cubic Y2O3 in Ia-3, F on O's site next to N on O's site | PBE0 | metastable (0/-1) CTL above the VBM: 5.80 eV | metastable (-1/-2) CTL above the VBM: 5.68 eV
ZnSe (zinc selenide), diffusion of Se-site Cl via Se vacancies, charge state +3 | RPA+ on r2SCAN's orbitals (remark: The guest and the vacancy have formal charges of one sign, so they may repel, and be kept together only by the definition; this method missed its lab check) | ΔEm for three-dimensional migration: 1.42 eV
HoBi2O4Cl in P4/mmm, (102) surface, ending in O over O and Bi, from the bulk band edges | r2SCAN (remark: 4f levels left out) | ionization potential (IP): 6.03 eV
ZrSnTe (zirconium tin telluride) in P4/nmm, neutral Zr monovacancy, under zirconium-rich conditions | r2SCAN | energy of formation: 2.28 eV